When an In atom (bonded to 5 O; to 6 O without the defect; 2.54 Å from the defect) at an O vacancy (charge 0; the missing O was bonded to 2 In and 1 Ga; nearest metals Ga at 1.7 Å, In at 2.0 Å, In at 2.5 Å, Zn at 2.9 Å and In at 3.0 Å) in a-InGaZnO₄ cooled at a rate of 270 × 10¹² K/s is calculated with LAK on r²SCAN geometries (remark: such values missed their lab check, which had only other elements; a learned potential made the glass), the quadrupole coupling C_Q of ¹¹⁵In is 271 MHz.